cubic GaAs, tantalum-for-gallium substitution, charge +1, spin 1/2, about D2d symmetry, nucleus: Ga with 4 As at 2.44 to 2.48 Å, 4.05 Å from the atom with the most spin, mean of 8 alike / DFT-HSE06 / net spin on the atom (in its Voronoi cell) 0.016 electrons / net s spin on the atom (in its PAW sphere) 0.006 electrons / net p spin on the atom (in its PAW sphere) 0.010 electrons
clean (0001) surface of hexagonal La2O3, O atom (bonded to C, and to La of the surface; one of 3 alike) of intact adsorbed Mo(CO)6, coverage 0.83 × 10¹⁴ cm⁻² / HSE06 ΔSCF on r2SCAN+rVV10 geometries (remark: its lab check passed, but had no case like this; the substrate's O line converged slowly; a bond of the surface opens; a little less sure, as it converged slowly) / core-level O 1s binding-energy shift (relative to the substrate's own line) 4.57 eV
interstitial O atom close to the interface of a-Al2O3 with bixbyite-type In2O3(001), interface 2, depth 0.4 Å into a-Al2O3, CN(Al) = 2 and CN(In) = 1 for charge +2, CN(Al) = 4 for charge -2 / DFT-HSE06 (remark: one site in one model; the defect moves or rebonds away from this site; its depth differs with its charge; this method missed its lab check; includes rebonding) / mass-weighted displacement ΔQ between the charge states (0/-2) 17.3 amu^½ Å
Ta3N5 [Cmcm], Sc on Ta's site, on the 4c site with 6 N neighbours at a mean 2.08 Å / DD-RSH-CAM / zero phonon line (electron capture at charge +3) 1.41 eV / relaxation energy (electron capture at charge +3) 0.79 eV / mean phonon energy (electron capture at charge +3) 124 meV / classical barrier to nonradiative capture (electron capture at charge +3) 0.12 eV
α-cristobalite SiO2(101) with 4.9 single silanols per nm², after adding 2.5 HF per nm², one impact of a neutral 50 eV Ar atom, normal incidence, impact line 1.30 Å from an O atom 1.1 Å below the top and 0.26 Å from a Si atom 2.1 Å below the top, slab at 0 K, at peak force on the projectile / r2SCAN+rVV10 on r2SCAN geometries (remark: not checked against measurements; one trajectory, not a mean) / potential energy (relative to the slab at rest and the projectile far away) 25.75 eV
H elimination from adsorbed CH4 to adsorbed CH3 on Si-terminated CoSi2(111) already carrying 5.4 CH3/nm², in-plane cell area 1.12 nm² / harmonic transition-state theory on r2SCAN+rVV10//rev-vdW-DF2 (remark: the same calculation in rev-vdW-DF2 missed its lab check on clean surfaces' barriers; the surface itself rearranges) / log10 of the forward rate constant in s⁻¹ (200 °C) -2.4 / log10 of the forward rate constant in s⁻¹ (300 °C) -0.2 / log10 of the forward rate constant in s⁻¹ (400 °C) 1.3 / log10 of the reaction probability per collision from the gas (300 °C, if the layer doesn't block it) -11.7
RuAl(110) with 1.0 Cl per nm² on its terrace, etch step *Ru + *Cl → RuCl(g) (the Ru is an adatom, and takes Cl from the terrace), 1.00 nm² cell / r2SCAN+rVV10 (remark: not checked against measurements; its electronic state is in doubt; r2SCAN+rVV10's magnetism here may be an artefact) / reverse barrier (from the adsorbed products) 0.48 eV
ZrAl3(101) slab [I4/mmm, tetragonal], D023 structure, 15.6 Å slab, relaxed in the 1×1 cell, cut between atomic planes 0.49 Å apart, with Al outermost on both sides, on one of the slab's two faces, for the Zr atom 1.39 Å below the outermost atom / DFT-r2SCAN / outward displacement from the bulk site 0.14 Å / lateral displacement from the bulk site 0.04 Å / Bader charge 0.99 e / shortest Zr-Al distance 2.872 Å
bare GaP(110), etch step NF3(g) → F (on 1 Ga) + NF2 (on 1 P) (NF3 breaking its N-F bond), 1.25 nm² cell / r2SCAN+rVV10 / Bader charge of the reacting Ga atom at the transition state 0.96 e / Bader charge of the reacting P atom at the transition state -0.80 e / Bader charge of the reacting N atom at the transition state 0.84 e / Bader charge of the reacting F atom at the transition state -0.41 e
wurtzite ZnO with Na on 25% of the cation sites and Al on 25% of the cation sites, stress-free, one quasi-random Zn24Na12Al12O48 cell, single domain / DFT-PBEsol (remark: not checked against measurements) / elastic constant C11 150 GPa / elastic constant C12 83 GPa / elastic constant C13 76 GPa / elastic constant C33 148 GPa / elastic constant C44 36 GPa
Co [Fm-3m, cubic], isolated 2.94 nm thick (100) slab, 17-layer slab / DFT-PBEsol (remark: not checked against measurements) / excess energy over the bulk crystal (0 K) 0.129 eV/atom / excess energy per nominal surface area (0 K) 2.94 J/m²
Al4Sb3As [P-43m], Sc on Al's site, an ordered alloy / DFT-HSE06 / only stable charge 0.00 e